Computed values

pair of neutral Co and Se atoms in vacuum, spin-polarized (unrestricted), lowest state found by scalar-relativistic r²SCAN -> N↑ − N↓ at 2 Å separation 3
an isolated pair of neutral Tc and Ir atoms, lowest electronic state found, spin-unrestricted by scalar-relativistic LDA (remark: unlike r2SCAN's) -> N↑ − N↓ at 0.35 Å separation 2, N↑ − N↓ at 0.6 Å separation 4
an isolated pair of neutral Ar and Ta atoms, lowest electronic state found, spin-unrestricted by scalar-relativistic Hartree-Fock (remark: unlike r2SCAN's) -> N↑ − N↓ at 2.8 Å separation 5
an isolated pair of neutral Sc and Y atoms, lowest electronic state found, spin-unrestricted by scalar-relativistic Hartree-Fock (remark: unlike r2SCAN's) -> N↑ − N↓ at 0.25 Å separation 4, N↑ − N↓ at 0.7 Å separation 2, N↑ − N↓ at 1.8 Å separation 4, N↑ − N↓ at 2.2 Å separation 0.00, N↑ − N↓ at 2.4 Å separation 2